DFT results

trigonal BaZnSnF6 [P3, No. 143]
functional: r²SCAN
specific isochoric heat capacity c_v at T = 298 K: 0.467 kJ/(kg K)

rhombohedral SrNi4O8 [R-3m, No. 166]
functional: r²SCAN+U
specific isochoric heat capacity c_v at T = 298 K: 0.507 kJ/(kg K)

monoclinic Ta2VO6 [C2/m, No. 12]
functional: r²SCAN+U
specific isochoric heat capacity c_v at T = 298 K: 0.332 kJ/(kg K)

rhombohedral TlScSe2 [R-3m, No. 166]
functional: r²SCAN+rVV10
specific isochoric heat capacity c_v at T = 298 K: 0.236 kJ/(kg K)